The (100) surface of YPt2GaSi [P4/nmm] (8.3 Å film) was studied in r2SCAN, where its E_vac − EF equals 4.32 eV.
Within r2SCAN, the (110) surface of bcc Fe [Im-3m] (5.9 Å film) is found to have an E_vac − EF of 4.88 eV. As measured, it has a work function of 5.05 eV (bcc, single crystal, (110) face).
Within r2SCAN+SOC, InNi3 (0001) [#194] (d_slab = 4.2 Å) is found to have an E_vac − EF of 4.59 eV.
The (110) surface of Zr5MoRh4 [P4/mmm] (9.3 Å film) was studied in LDA, where its E_vac − EF equals 4.17 eV.